[r2SCAN+SOC] Zn2NI (space group Pnma, no. 62), n-type carriers: thermopower at 300 K for a doping level of 1e+18 cm⁻³ = -289 μV K⁻¹, thermopower at 300 K for a doping level of 1e+19 cm⁻³ = -117 μV K⁻¹, thermopower at 300 K for a doping level of 1e+20 cm⁻³ = -31 μV K⁻¹
[HSE06+SOC] Tl2CO3 (space group C2/m, no. 12), holes: thermopower at 300 K for a doping level of 1e+18 cm⁻³ = 630 μV K⁻¹, thermopower at 300 K for a doping level of 1e+19 cm⁻³ = 432 μV K⁻¹, thermopower at 300 K for a doping level of 1e+20 cm⁻³ = 241 μV K⁻¹, thermopower at 300 K for a doping level of 1e+21 cm⁻³ = 89 μV K⁻¹
[HSE06+SOC] KLi6BiO6 (space group R-3m, no. 166), n-type carriers: thermopower at 300 K for a doping level of 1e+18 cm⁻³ = -411 μV K⁻¹, thermopower at 300 K for a doping level of 1e+19 cm⁻³ = -220 μV K⁻¹, thermopower at 300 K for a doping level of 1e+20 cm⁻³ = -73 μV K⁻¹
[HSE06+SOC] CdI2-type MgCl2, n-type carriers: thermopower at 300 K for a doping level of 1e+18 cm⁻³ = -367 μV K⁻¹, thermopower at 300 K for a doping level of 1e+19 cm⁻³ = -180 μV K⁻¹, thermopower at 300 K for a doping level of 1e+20 cm⁻³ = -52 μV K⁻¹
[r2SCAN+SOC] SrCu4Sn2 (space group I4/mcm, no. 140), holes (remark: The undoped crystal's own electrons and holes change the coefficient by 10 μV/K or more up to 10²¹ per cm³ at 300 K, up to 10²¹ at 600 K and up to 10²¹ at 900 K, and the second set's often at heavier doping and lower temperature too. Those values, of which some even have their sign reversed, hang on the overlap, and on giving electrons and holes the same relaxation time. r2SCAN can close a real gap): thermopower at 300 K for a doping level of 1e+18 cm⁻³ = -1 μV K⁻¹, thermopower at 300 K for a doping level of 1e+19 cm⁻³ = -1 μV K⁻¹, thermopower at 300 K for a doping level of 1e+20 cm⁻³ = -2 μV K⁻¹, thermopower at 300 K for a doping level of 1e+21 cm⁻³ = -4 μV K⁻¹
[HSE06+SOC] chalcopyrite BeSiN2 (space group I-42d, no. 122), holes: thermopower at 300 K for a doping level of 1e+18 cm⁻³ = 704 μV K⁻¹, thermopower at 300 K for a doping level of 1e+19 cm⁻³ = 506 μV K⁻¹, thermopower at 300 K for a doping level of 1e+20 cm⁻³ = 310 μV K⁻¹, thermopower at 300 K for a doping level of 1e+21 cm⁻³ = 128 μV K⁻¹
[r2SCAN+SOC] BaZnPb (space group P63/mmc, no. 194), n-type carriers (remark: The undoped crystal's own electrons and holes change the coefficient by 10 μV/K or more up to 10²¹ per cm³ at 300 K, up to 10²¹ at 600 K and up to 10²¹ at 900 K, and the second set's often at heavier doping and lower temperature too. Those values hang on the overlap, and on giving electrons and holes the same relaxation time. r2SCAN can close a real gap. HSE06 gives these bands no gap): thermopower at 300 K for a doping level of 1e+18 cm⁻³ = -30 μV K⁻¹, thermopower at 300 K for a doping level of 1e+19 cm⁻³ = -30 μV K⁻¹, thermopower at 300 K for a doping level of 1e+20 cm⁻³ = -31 μV K⁻¹, thermopower at 300 K for a doping level of 1e+21 cm⁻³ = -37 μV K⁻¹
[HSE06+SOC] Cu2CdSnSe2S2 (space group Fmm2, no. 42), n-type carriers: thermopower at 300 K for a doping level of 1e+18 cm⁻³ = -230 μV K⁻¹, thermopower at 300 K for a doping level of 1e+19 cm⁻³ = -83 μV K⁻¹, thermopower at 300 K for a doping level of 1e+20 cm⁻³ = -24 μV K⁻¹
[HSE06+SOC] BaMo2TeO9 (space group P21), electrons (remark: The electrons are so heavy that they may hop rather than move in bands, which the calculation assumes): thermopower at 300 K for a doping level of 1e+18 cm⁻³ = -778 μV K⁻¹, thermopower at 300 K for a doping level of 1e+19 cm⁻³ = -580 μV K⁻¹, thermopower at 300 K for a doping level of 1e+20 cm⁻³ = -383 μV K⁻¹, thermopower at 300 K for a doping level of 1e+21 cm⁻³ = -190 μV K⁻¹
[HSE06+SOC] Nb2S9 (space group P-1, no. 2), n-type carriers: thermopower at 300 K for a doping level of 1e+18 cm⁻³ = -657 μV K⁻¹, thermopower at 300 K for a doping level of 1e+19 cm⁻³ = -459 μV K⁻¹, thermopower at 300 K for a doping level of 1e+20 cm⁻³ = -265 μV K⁻¹, thermopower at 300 K for a doping level of 1e+21 cm⁻³ = -91 μV K⁻¹
[HSE06+SOC] uklonskovite (NaMg(SO4)F·2H2O), n-type carriers: thermopower at 300 K for a doping level of 1e+18 cm⁻³ = -409 μV K⁻¹, thermopower at 300 K for a doping level of 1e+19 cm⁻³ = -218 μV K⁻¹, thermopower at 300 K for a doping level of 1e+20 cm⁻³ = -71 μV K⁻¹
[HSE06+SOC] Ag3SiP7 (space group P21/m, no. 11), holes: thermopower at 300 K for a doping level of 1e+18 cm⁻³ = 498 μV K⁻¹, thermopower at 300 K for a doping level of 1e+19 cm⁻³ = 302 μV K⁻¹, thermopower at 300 K for a doping level of 1e+20 cm⁻³ = 126 μV K⁻¹, thermopower at 300 K for a doping level of 1e+21 cm⁻³ = 41 μV K⁻¹